Q: What does r²SCAN give for the (110) facet of Ag1 Ti2 Zr3 (space group P4/mmm, tetragonal) (6.5 Å thick film)?
A: The surface energy is 1.68 J/m^2.

Task: estimate the r²SCAN+D3(BJ) result for a sheet of RhTeBr (space group C2/m) (3 layers).
Answer: directionally averaged hole effective mass (harmonic mean) 1.747 m₀

Q: What does r²SCAN+D3(BJ)-ATM give for P(S) (site 1 of 7) in Hf2 S7 Se1 Zr2 (space group P3m1, trigonal) (on 1 of 28 sublattice sites) (remark: doubtful)?
A: The total spin magnetic moment of the cell is 0.999 μB.

Q: What does HSE06 give for Al1 In1 O3 (space group R3c, rhombohedral)?
A: The calculated E_gap is 4.21 eV.

Q: What does r²SCAN+rVV10 give for Ge1 Mg1 O6 Y2 (space group R3̄, rhombohedral)?
A: The calculated largest energy gap near the Fermi level is 5.748 eV and the calculated energy separation between the highest filled and lowest empty states is 5.748 eV.

Q: What does r²SCAN give for Pt(Co) in Co1 Ir1 La1 (space group Imma, orthorhombic) (12.5% Pt substitution)?
A: The cell length a is 5.216 angstrom, the lattice constant b is 5.473 angstrom, the length of lattice vector c is 7.433 angstrom, the doped-site bond distance d_avg, averaged over the 6 nearest neighbours is 2.723 angstrom and the relative change in mean atomic volume is 1.468 %.

Q: What does LDA give for In2 Mg1 Rh1 (space group Cmcm, orthorhombic) (remark: doubtful: it includes the strain energy of another functional's geometry)?
A: The ΔEf is -0.36 eV/atom.

Task: estimate the r²SCAN result for As(P) in skutterudite IrP₃ (on 1 of 24 sublattice sites).
Answer: cell length a 8.063 angstrom, doped-site bond distance d_avg, averaged over the 4 nearest neighbours 2.390 angstrom and relative change in mean atomic volume 0.742 %

Q: What does PBEsol give for Ca substituting for Y (site 2 of 2) in YPtAs (space group P63/mmc) (6.25% Ca)?
A: The density of electronic states g(E) within roughly 0.4 eV on either side of the Fermi level is 0.272 states/eV per atom.

Task: estimate the HISS result for the (101̄0) facet of Co2 Fe2 Ni1 Pt1 (space group P3̄m1, trigonal) (14.0 Å thick film) (remark: doubtful: it includes the strain energy of another functional's geometry).
Answer: surface energy 2.03 J/m^2

Task: estimate the r²SCAN result for Al3 La2 Zn2 (space group P2₁/m, monoclinic).
Answer: cell length a 4.584 angstrom, lattice constant b 7.182 angstrom and length of lattice vector c 10.02 angstrom

Task: estimate the r²SCAN result for P substituting for Se in a sheet of Sn3S4Se2 (25% P) (remark: doubtful).
Answer: vacuum work function 6.49 eV

Q: What does SevenNet-0+D3(BJ) (machine-learned potential) give for K2 S1 Se3 Sr1 Zn2 (space group Cm, monoclinic) (remark: doubtful: the cell and its end members may not have kept one structure)?
A: The E_mix (ref. K₂SrZn₂S₄ and K₂SrZn₂Se₄, both C2/m) is 7.279 meV/atom.

Q: What does HSE06 give for the (010) facet of Au1 Cu1 Ni3 Sn2 (space group Cm, monoclinic) (5.9 Å thick film)?
A: The vacuum work function is 4.49 eV.

Q: What does PBEsol give for Al5 P4 Sb1 (space group Cm, monoclinic)?
A: The aggregate compressional wave velocity VP is 6.808 km/s, the aggregate shear-wave velocity VS is 3.790 km/s and the ΘD (elastic) is 448.9 K.

Task: estimate the QSGW result for As3 B4 P1 (space group P4̄3m, cubic).
Answer: calculated E_gap 1.90 eV

Q: What does HLE17 give for InSiS3 (space group P-31m)?
A: The CBM effective mass is 0.30 m₀.

Q: What does r²SCAN give for Sn substituting for Hf in Y2HfN3 (space group P-3m1) (1 in 4) (remark: doubtful)?
A: The substitutional energy is 5.88 eV.

Q: What does HSE06 give for N(Se) (6-fold site) in Se4 Ti3 (space group P6₃/m, hexagonal) (on 1 of 16 sublattice sites)?
A: The substitutional energy is 0.78 eV.

Q: What does MACE-MPA-0 (machine-learned potential) give for the (101̄0) facet of Al1 Au5 (space group P6̄2m, hexagonal) (12.9 Å thick film)?
A: The surface energy is 0.77 J/m^2.

Q: What does r²SCAN+D4 give for the (010) facet of Br3 Cs1 K2 (space group Immm, orthorhombic) (3.4 Å thick film)?
A: The VBM depth below vacuum is 5.99 eV.

Task: estimate the HSE06 result for Cd(Ag) in B11 TiAg (space group P4/nmm, tetragonal) (on 1 of 16 sublattice sites).
Answer: density of electronic states g(E) within roughly 0.4 eV on either side of the Fermi level 0.342 states/eV per atom

Q: What does PBEsol give for the (010) facet of Ag2 Sn1 Te3 (space group Fdd2, orthorhombic) (13.5 Å thick film)?
A: The average distance from each atom to its closest neighbor is 2.726 angstrom, the distance between the top and bottom atomic planes of the slab is 11.74 angstrom and the minimum nearest-neighbour distance is 2.686 angstrom.

Task: estimate the MS-B86bl result for a film, in (100) orientation, of Ag1 Ba1 Sb1 (slab thickness of about 7 Å, surface indexed in the ordered cell).
Answer: vacuum work function 3.08 eV